{"formula": "La6CO5", "sg": "C2/m", "case": "(010) surface, 16.4 Å film", "xc": "PBEsol", "surface formation energy [J m-2]": 1.15}
{"formula": "In2PSb", "sg": "Pm", "case": "Cd substituting for In (site 4 of 6), 1 in 12", "xc": "r2SCAN", "remark": "doubtful", "energy of substitution [eV]": 0.57}
{"formula": "Mn3CrCo4Ge4", "sg": "C2/m", "xc": "r2SCAN", "total magnetic moment per atom [μB per atom]": 1.37}
{"formula": "monoclinic GaAl₅Ag₃Pd₃La₃", "sg": "P2", "case": "far pair", "xc": "SOGGA", "average DOS within approximately ±0.4 eV of the Fermi level [states/eV per atom]": 0.666}
{"formula": "monoclinic Al₂O₃", "sg": "P2₁/c", "case": "(010) facet, 6.0 Å film", "xc": "mBEEF", "EA [eV]": 3.41, "measured": "Al2O3 (phase not stated): electron affinity 1.92 eV"}
{"formula": "orthorhombic Pd₂Pt₅Y", "sg": "Pbam", "case": "Zn on the Pd site (Zn(Pd)), 1 in 8", "xc": "r2SCAN+SOC", "remark": "doubtful: it includes the strain energy of another functional's geometry", "energy of substitution [eV]": -0.72}
{"formula": "tetragonal Zn₂Rh₅Ti", "sg": "I4/mmm", "case": "(100) facet, 3.9 Å film", "xc": "PBEsol", "average DOS within approximately ±0.2 eV of the Fermi level [states/eV per atom]": 1.328}
{"formula": "orthorhombic NiHfP", "sg": "Pnma", "case": "(010) facet, 5.5 Å film", "xc": "PBEsol+DMFT", "maximum dynamically screened moment of a d shell in the paramagnetic state [μB]": 0.053, "largest instantaneous d-electron local moment [μB]": 1.018, "QP mass enhancement": 1.082}
{"formula": "trigonal Zn₄Cd₄S₃Se₅", "sg": "P3m1", "xc": "HSE06", "theoretical maximum gap around the Fermi energy [eV]": 1.808, "theoretical energy of the lowest unoccupied state relative to the highest occupied state [eV]": 1.808}
{"formula": "cubic FeNaFr₂Cl₆", "sg": "Fm-3m", "xc": "PBEsol", "effective mass of electrons [m0]": 2.98}
{"formula": "hexagonal MoNb₃N₄", "sg": "P-6m2", "case": "neutral Mo vacancy (V(Mo)), 32-atom cell, from the pure elements", "xc": "PET-MAD-S 1.6 (machine-learned potential)", "defect formation energy [eV]": -0.83}
{"formula": "rhombohedral Ni₂InBiO₆", "sg": "R3", "case": "neutral In vacancy (V(In)), 40-atom cell, from the pure elements", "xc": "HSE06", "remark": "doubtful: it includes the strain energy of another functional's geometry", "defect formation energy [eV]": -0.71}
{"formula": "tetragonal NiMg₅", "sg": "P4/mmm", "case": "(110) facet, 8.8 Å film", "xc": "PBEsol", "vacuum work function [eV]": 3.74}
{"formula": "A15 Nb₃Ge", "case": "Sb on the Nb site (Sb(Nb)), 1 in 24", "xc": "PBEsol", "energy of substitution [eV]": 0.28}
{"formula": "TiCu5", "sg": "F-43m", "xc": "PBEsol", "enthalpy of formation [eV atom⁻¹]": -0.02}
{"formula": "ilmenite-type MnNaCl₃", "case": "(10-11) facet, 10.8 Å film", "xc": "HSE03", "valence band maximum below the vacuum level [eV]": 6.81}
{"formula": "MnTaTi", "case": "thin (110)-oriented layer, about 11 Å thick, with Fe for the outermost Mn", "xc": "HSE06", "average DOS within approximately ±0.2 eV of the Fermi level [states/eV per atom]": 0.485}
{"formula": "Nb2Sb12Te21", "sg": "P1", "case": "close pair", "xc": "r2SCAN+rVV10", "closest separation of the Nb atom pair [angstrom]": 3.264}
{"formula": "Mg5ZnO6", "sg": "P4/mmm", "xc": "DSH", "theoretical maximum gap around the Fermi energy [eV]": 6.728, "theoretical energy of the lowest unoccupied state relative to the highest occupied state [eV]": 6.728}
{"formula": "tetragonal Ni₈Ti", "sg": "I4/mmm", "xc": "PBEsol+DMFT", "maximum dynamically screened moment of a d shell in the paramagnetic state [μB]": 0.185, "largest instantaneous d-electron local moment [μB]": 1.609, "QP mass enhancement": 1.808}
{"formula": "MnAs2F12", "sg": "P-1", "xc": "r2SCAN", "remark": "doubtful", "hole effective mass (harmonic mean over directions) [m0]": 6.583}
{"formula": "orthorhombic In₃Mg₂Ca₃", "sg": "Immm", "case": "(010) facet, 4.9 Å film", "xc": "r2SCAN", "average nearest-neighbor distance [angstrom]": 3.062, "z_max − z_min of the slab's atomic positions [angstrom]": 4.140, "closest atom–atom distance [angstrom]": 2.913}
{"formula": "cubic FeMoV₆", "sg": "Pm-3", "case": "neutral antisite vanadium on the Fe sublattice, 32-atom cell", "xc": "HSE06", "average DOS within approximately ±0.4 eV of the Fermi level [states/eV per atom]": 0.821}
{"formula": "orthorhombic SnAlAgSe₄", "sg": "Imma", "case": "Si on the Al site (Si(Al)), 1 in 4", "xc": "LDA", "theoretical energy of the lowest unoccupied state relative to the highest occupied state [eV]": 0.000}
{"formula": "Ag3I2ClBr6", "sg": "C2/m", "xc": "r2SCAN+D3(BJ)", "remark": "doubtful", "effective mass of electrons [m0]": 0.49}
{"formula": "orthorhombic Hf₃N₂O₃", "sg": "Cmc2₁", "case": "C on the N site (C(N)) (3-fold site), 1 in 8", "xc": "MS1", "remark": "doubtful: it includes the strain energy of another functional's geometry", "energy of substitution [eV]": 4.45}
{"formula": "orthorhombic Ni₃Co₃FeMn", "sg": "Pmmm", "case": "Cu on the Mn site (Cu(Mn)), 1 in 4", "xc": "r2SCAN+rVV10", "average DOS within approximately ±0.4 eV of the Fermi level [states/eV per atom]": 0.736, "spin polarization around the Fermi energy [%]": -59.99, "total magnetic moment per cell [μB]": 52.16, "maximum local spin moment [μB]": 3.517}
{"formula": "Sc₃Sb₂Te", "case": "thin (010)-oriented layer, about 12 Å thick ({110} on the underlying cubic axes), with Bi for the outermost Sb", "xc": "r2SCAN", "vacuum work function [eV]": 3.96}
{"formula": "cubic NbO", "sg": "Pm-3m", "xc": "N12", "average DOS within approximately ±0.4 eV of the Fermi level [states/eV per atom]": 0.411}
{"formula": "orthorhombic PdSr₃Ba₂", "sg": "Immm", "case": "(010) facet, 11.9 Å film", "xc": "PBEsol", "average DOS within approximately ±0.2 eV of the Fermi level [states/eV per atom]": 1.010}
{"formula": "monoclinic In₂Ba₃As₄", "sg": "C2/m", "xc": "PET-MAD-S 1.6 (machine-learned potential)", "min. optical phonon freq. at Γ (imag. as negative) [cm^-1]": 47.79}
{"formula": "hexagonal SnCo₃Nb₂", "sg": "P6₃/mmc", "case": "(10-10) facet, 4.3 Å film", "xc": "PBEsol+SOC", "total magnetic moment per atom [μB per atom]": 0.30}